{"formula": "VSn", "sg": "P6/mmm", "xc": "RPA@r2SCAN", "E_form [eV atom⁻¹]": -0.15}
{"formula": "PdIrHf2Si2", "sg": "#26", "case": "1 + 1 superlattice", "xc": "DFT-PBEsol", "E_form [eV atom⁻¹]": -1.06}
{"formula": "W4RuRhAg2", "sg": "Pmma", "case": "2 + 2 superlattice", "xc": "DFT-r2SCAN", "E_form [eV atom⁻¹]": 0.45}
{"formula": "Au2Cu2Cd2Pd", "sg": "#25", "case": "1 + 1 superlattice", "xc": "DFT-PBEsol", "E_form [eV atom⁻¹]": -0.06}
{"formula": "digallium tritelluride", "sg": "#109", "xc": "DFT-PBEsol", "E_form [eV atom⁻¹]": -0.24, "measured": "Ga2Te3 (α, F-43m): formation enthalpy -239 kJ/mol"}
{"formula": "Cu3NiPt4", "sg": "#123", "xc": "mBEEF", "remark": "doubtful: it includes the strain energy of another functional's geometry", "E_form [eV atom⁻¹]": -0.16}
{"formula": "Al3CuAg2WMo", "sg": "#6", "case": "2 + 2 superlattice", "xc": "DFT-HSE06", "E_form [eV atom⁻¹]": 0.23}
{"formula": "Ta2Te2Se3S3", "sg": "#6", "case": "1 + 1 superlattice", "xc": "PET-MAD-S 1.6 (machine-learned potential)", "E_form [eV atom⁻¹]": -0.57}
{"formula": "Sn8AuPd", "sg": "#21", "case": "1 + 1 superlattice", "xc": "DFT-r2SCAN", "E_form [eV atom⁻¹]": -0.06}
{"formula": "NbSeSH", "sg": "#160", "case": "2 + 2 superlattice", "xc": "RPA@r2SCAN", "E_form [eV atom⁻¹]": -0.90}
{"formula": "Ca2Pt2Cd", "sg": "Immm", "xc": "PET-OMAD-S (machine-learned potential)", "E_form [eV atom⁻¹]": -0.78}
{"formula": "D03 Fe3Ga", "sg": "Fm-3m", "xc": "DFT-HSE06", "remark": "doubtful: it includes the strain energy of another functional's geometry", "E_form [eV atom⁻¹]": 0.03}
{"formula": "Ti3Sn", "sg": "Pmmn", "xc": "DFT-PBEsol", "E_form [eV atom⁻¹]": -0.34}
{"formula": "SrC2", "sg": "C2/m", "xc": "rMS-RPBEl", "E_form [eV atom⁻¹]": -0.11, "measured": "SrC2 (I4/mmm): formation enthalpy -18 kcal/mol, or -0.26 eV/atom (298 K)"}
{"formula": "Cr2FeGa", "sg": "Immm", "xc": "SevenNet-0 (machine-learned potential)", "E_form [eV atom⁻¹]": -0.10}
{"formula": "AlB2-type WB2", "sg": "P6/mmm", "xc": "DFT-r2SCAN", "E_form [eV atom⁻¹]": -0.05}